First-principles data

Within r2SCAN, Cl4 F1 H1 La2 (C2/m) (remark: doubtful: it includes the strain energy of another functional's geometry) is found to have an energy of mixing from LaHCl2 and LaFCl2 in the P63/mmc structure of 2.210 meV/atom.